With r²SCAN with HSE06 band edges, we obtain for crystalline WAlC2 on amorphous ZrO2 (remark: a learned potential made the glass; doubtful) a ΦBp of 3.733 eV.
Calculations on a CuGaS2(110)/SiC(110) (F-43m) junction with r²SCAN+rVV10 with HSE06 band edges yield a valence band lineup (CuGaS2 measured from SiC) of 0.49 eV and a conduction band lineup (CuGaS2 measured from SiC) of 0.45 eV.
With r²SCAN+rVV10 with HSE06 band edges, we obtain for the Ti2CCl2/monolayer BiOI junction (remark: this method failed a lab check: a barrier's change between two contacts, against spectra) a ΦBp of 2.092 eV.
With r²SCAN+rVV10 with HSE06 band edges, we obtain for Pnma CaZrO3(001) on I-42d CuInSe2(110) a valence band lineup (CaZrO3 measured from CuInSe2) of -2.57 eV and a conduction band lineup (CaZrO3 measured from CuInSe2) of 2.32 eV.
Calculations on CuPd(110)/WO3(010) with r²SCAN+rVV10 yield a film–substrate separation of 1.55 Å.
Calculations on a ScAl3(100) contact to InAs(100) with r²SCAN+rVV10 with HSE06 band edges (remark: this method failed a lab check: a barrier's change between two metals on one substrate) yield a ΦBn of -0.37 eV and a ΦBp of 0.66 eV.
Calculations on 1L-WTe2/1L-Mo0.75W0.25Se2 with r²SCAN+rVV10 with HSE06 band edges (remark: this method failed a lab check: barrier for holes) yield a valence band lineup (Mo0.75W0.25Se2 measured from WTe2) of -0.787 eV.
Calculations on Ga2AsP(001) [zincblende (100)] on a ZnGeAs2(100) substrate, lattice match 3 with r²SCAN+rVV10 yield a minimum atom–atom separation across the interface of 2.40 Å.